With ωB97M-V//ωB97X-D3(BJ), we obtain for gaseous MoO2Cl(NMe2) (name: chloro(dimethylamido)dioxomolybdenum) a N 2p character of the orbital vacated on vertical ionization of 56 %, a H 1s character of the orbital vacated on vertical ionization of 14 %, an O 2p character of the orbital vacated on vertical ionization of 11 %, a Cl 3p character of the orbital vacated on vertical ionization of 7 %, a Mo 4d character of the orbital vacated on vertical ionization of 6 % and a C 2p character of the orbital vacated on vertical ionization of 4 %.
With ωB97M-V//ωB97X-D3(BJ), we obtain for gaseous SiCl3(NMe2) (name: trichloro(dimethylamino)silane) a N 2p character of the orbital vacated on vertical ionization of 67 %, a H 1s character of the orbital vacated on vertical ionization of 17 %, a Cl 3p character of the orbital vacated on vertical ionization of 8 %, a C 2p character of the orbital vacated on vertical ionization of 4 % and a r.m.s. radius of the orbital that loses an electron on vertical ionisation of 1.6 Å.
With ωB97M-V//ωB97X-D3(BJ), we obtain for gaseous MgH(NEtMe) (name: (ethylmethylamido)hydridomagnesium) a N 2p character of the orbital vacated on vertical ionization of 76 %, a H 1s character of the orbital vacated on vertical ionization of 18 % and a r.m.s. radius of the orbital that loses an electron on vertical ionisation of 1.5 Å.
With ωB97M-V//ωB97X-D3(BJ), we obtain for gaseous MoO2(NMe2)2 (name: bis(dimethylamido)dioxomolybdenum) a N 2p character of the orbital vacated on vertical ionization of 74 %, a H 1s character of the orbital vacated on vertical ionization of 17 %, an O 2p character of the orbital vacated on vertical ionization of 4 % and a r.m.s. radius of the orbital that loses an electron on vertical ionisation of 2.2 Å.
With ωB97M-V//ωB97X-D3(BJ), we obtain for gaseous Ti(NMe2)4 (name: tetrakis(dimethylamido)titanium (TDMAT)) a N 2p character of the orbital vacated on vertical ionization of 74 %, a H 1s character of the orbital vacated on vertical ionization of 17 %, a Ti 3d character of the orbital vacated on vertical ionization of 4 % and a r.m.s. radius of the orbital that loses an electron on vertical ionisation of 2.2 Å.
Calculations on gaseous NHiPr (name: isopropylaminyl radical) with ωB97M-V//ωB97X-D3(BJ) (remark: spin-contaminated) yield a N 2p character of the orbital vacated on vertical ionization of 78 %, a H 1s character of the orbital vacated on vertical ionization of 12 %, a C 2p character of the orbital vacated on vertical ionization of 8 % and a r.m.s. radius of the orbital that loses an electron on vertical ionisation of 1.3 Å.
With ωB97M-V//ωB97X-D3(BJ), we obtain for gaseous GaMe2(NHMe) (name: dimethyl(methylamido)gallium) a N 2p character of the orbital vacated on vertical ionization of 78 %, a H 1s character of the orbital vacated on vertical ionization of 11 %, a Ga 4p character of the orbital vacated on vertical ionization of 6 % and a r.m.s. radius of the orbital that loses an electron on vertical ionisation of 1.4 Å.
With ωB97M-V//ωB97X-D3(BJ), we obtain for gaseous TaF5(NH3) (name: amminepentafluorotantalum) a N 2p character of the orbital vacated on vertical ionization of 47 %, a F 2p character of the orbital vacated on vertical ionization of 44 % and a r.m.s. radius of the orbital that loses an electron on vertical ionisation of 1.9 Å.
With ωB97M-V//ωB97X-D3(BJ), we obtain for gaseous AlH2(NiPr2) (name: (diisopropylamido)dihydridoaluminium) a N 2p character of the orbital vacated on vertical ionization of 70 %, a C 2p character of the orbital vacated on vertical ionization of 15 %, an Al 3p character of the orbital vacated on vertical ionization of 8 % and a r.m.s. radius of the orbital that loses an electron on vertical ionisation of 1.6 Å.
With ωB97M-V//ωB97X-D3(BJ), we obtain for gaseous InMe2(Me-amd) (name: (N,N'-dimethylacetamidinato)dimethylindium) a N 2p character of the orbital vacated on vertical ionization of 87 %, a H 1s character of the orbital vacated on vertical ionization of 10 % and a r.m.s. radius of the orbital that loses an electron on vertical ionisation of 1.8 Å.
Calculations on gaseous SbH2(NEtMe) (name: (ethylmethylamido)dihydridoantimony) with ωB97M-V//ωB97X-D3(BJ) yield a N 2p character of the orbital vacated on vertical ionization of 70 %, a H 1s character of the orbital vacated on vertical ionization of 17 %, a C 2p character of the orbital vacated on vertical ionization of 8 % and a r.m.s. radius of the orbital that loses an electron on vertical ionisation of 1.6 Å.
With ωB97M-V//ωB97X-D3(BJ), we obtain for gaseous NH2F (name: fluoroamine) a N 2p character of the orbital vacated on vertical ionization of 64 %, a F 2p character of the orbital vacated on vertical ionization of 25 %, a N 2s character of the orbital vacated on vertical ionization of 9 % and a r.m.s. radius of the orbital that loses an electron on vertical ionisation of 1.1 Å.
With ωB97M-V//ωB97X-D3(BJ), we obtain for gaseous GaCl(NH2)2 (name: diamidochlorogallium) a N 2p character of the orbital vacated on vertical ionization of 98 % and a r.m.s. radius of the orbital that loses an electron on vertical ionisation of 1.9 Å.
Calculations on gaseous CH2=NH (name: methanimine) with ωB97M-V//ωB97X-D3(BJ) yield a N 2p character of the orbital vacated on vertical ionization of 67 %, a H 1s character of the orbital vacated on vertical ionization of 17 %, a N 2s character of the orbital vacated on vertical ionization of 11 % and a r.m.s. radius of the orbital that loses an electron on vertical ionisation of 1.3 Å.
Calculations on gaseous ZnH(hmds) (name: (bis(trimethylsilyl)amido)hydridozinc) with ωB97M-V//ωB97X-D3(BJ) yield a N 2p character of the orbital vacated on vertical ionization of 67 %, a C 2p character of the orbital vacated on vertical ionization of 23 % and a r.m.s. radius of the orbital that loses an electron on vertical ionisation of 1.9 Å.
Calculations on gaseous Ta(NEt)H3 (name: (ethylimido)trihydridotantalum) with ωB97M-V//ωB97X-D3(BJ) yield a N 2p character of the orbital vacated on vertical ionization of 54 %, a Ta 5d character of the orbital vacated on vertical ionization of 23 %, a H 1s character of the orbital vacated on vertical ionization of 15 %, a C 2p character of the orbital vacated on vertical ionization of 5 % and a r.m.s. radius of the orbital that loses an electron on vertical ionisation of 1.5 Å.
With ωB97M-V//ωB97X-D3(BJ), we obtain for gaseous Hf(NMe2)3(OH) (name: tris(dimethylamido)(hydroxo)hafnium) a N 2p character of the orbital vacated on vertical ionization of 69 %, a H 1s character of the orbital vacated on vertical ionization of 18 %, a Hf 5d character of the orbital vacated on vertical ionization of 7 % and a r.m.s. radius of the orbital that loses an electron on vertical ionisation of 1.6 Å.
Calculations on gaseous MgCl(NHtBu) (name: (tert-butylamido)chloromagnesium) with ωB97M-V//ωB97X-D3(BJ) yield a N 2p character of the orbital vacated on vertical ionization of 84 %, a C 2p character of the orbital vacated on vertical ionization of 8 % and a r.m.s. radius of the orbital that loses an electron on vertical ionisation of 1.4 Å.
With ωB97M-V//ωB97X-D3(BJ), we obtain for gaseous tmeda (name: tetramethylethylenediamine) a N 2p character of the orbital vacated on vertical ionization of 69 %, a H 1s character of the orbital vacated on vertical ionization of 22 %, a C 2p character of the orbital vacated on vertical ionization of 4 %, a N 2s character of the orbital vacated on vertical ionization of 4 % and a r.m.s. radius of the orbital that loses an electron on vertical ionisation of 2.2 Å.
Calculations on gaseous InH2(NHtBu) (name: (tert-butylamido)dihydridoindium) with ωB97M-V//ωB97X-D3(BJ) yield a N 2p character of the orbital vacated on vertical ionization of 77 %, a C 2p character of the orbital vacated on vertical ionization of 10 %, an In 5p character of the orbital vacated on vertical ionization of 8 % and a r.m.s. radius of the orbital that loses an electron on vertical ionisation of 1.5 Å.
Calculations on gaseous AlCl2(NiPr2) (name: dichloro(diisopropylamido)aluminium) with ωB97M-V//ωB97X-D3(BJ) yield a N 2p character of the orbital vacated on vertical ionization of 70 %, a C 2p character of the orbital vacated on vertical ionization of 15 %, an Al 3p character of the orbital vacated on vertical ionization of 5 % and a r.m.s. radius of the orbital that loses an electron on vertical ionisation of 1.6 Å.
With ωB97M-V//ωB97X-D3(BJ), we obtain for gaseous NHCl (name: chlorohydridonitrogen) a N 2p character of the orbital vacated on vertical ionization of 66 %, a Cl 3p character of the orbital vacated on vertical ionization of 33 % and a r.m.s. radius of the orbital that loses an electron on vertical ionisation of 1.3 Å.
With ωB97M-V//ωB97X-D3(BJ), we obtain for gaseous GaCl(NMe2) (name: chloro(dimethylamido)gallium) a N 2p character of the orbital vacated on vertical ionization of 70 %, a H 1s character of the orbital vacated on vertical ionization of 17 %, a Ga 4p character of the orbital vacated on vertical ionization of 5 % and a r.m.s. radius of the orbital that loses an electron on vertical ionisation of 1.5 Å.
Calculations on gaseous AlH(NH2)2 (name: diamidohydridoaluminium) with ωB97M-V//ωB97X-D3(BJ) yield a N 2p character of the orbital vacated on vertical ionization of 99 % and a r.m.s. radius of the orbital that loses an electron on vertical ionisation of 1.9 Å.